First-principles data

Q: What does HSE06 + Boltzmann transport with a constant relaxation time give for Ca3Ni7B2 (R-3m) (r2SCAN structure) (remark: the same calculation in r2SCAN missed its lab check on Hall coefficients for a constant mean free path; so anisotropic that a polycrystal's value can lie far from the mean)?
A: The ordinary weak-field Hall coefficient at 295 K (negative if electron-like) (field along a) is -18.4 ×10⁻¹⁰ m³/C, the ordinary weak-field Hall coefficient at 295 K (negative if electron-like) (field along c) is -9.00 ×10⁻¹⁰ m³/C and the ordinary weak-field Hall coefficient at 295 K (negative if electron-like) (averaged over directions) is -15.2 ×10⁻¹⁰ m³/C.

Q: What does LAK + Boltzmann transport with a constant mean free path give for Na2CdPb (F-43m) (r2SCAN structure) (remark: the same calculation in r2SCAN missed its lab check)?
A: The ordinary weak-field Hall coefficient at 295 K (negative if electron-like) is -26.5 ×10⁻¹⁰ m³/C.

Task: estimate the HSE06 + Boltzmann transport with a constant relaxation time result for BaSn3 (P63/mmc) (after r2SCAN structural relaxation) (remark: the same calculation in r2SCAN missed its lab check on Hall coefficients for a constant mean free path; so anisotropic that a polycrystal's value can lie far from the mean).
Answer: ordinary weak-field Hall coefficient at 295 K (negative if electron-like) (field along a) -0.453 ×10⁻¹⁰ m³/C, ordinary weak-field Hall coefficient at 295 K (negative if electron-like) (field along c) -24.5 ×10⁻¹⁰ m³/C and ordinary weak-field Hall coefficient at 295 K (negative if electron-like) (averaged over directions) -8.46 ×10⁻¹⁰ m³/C

Task: estimate the PBEsol + Boltzmann transport with a constant relaxation time result for ScAu (Pm-3m) (r2SCAN structure) (remark: the same calculation in r2SCAN missed its lab check on Hall coefficients for a constant mean free path; the lattice has imaginary phonons at 295 K in one or more functionals).
Answer: ordinary weak-field Hall coefficient at 295 K (negative if electron-like) 0.390 ×10⁻¹⁰ m³/C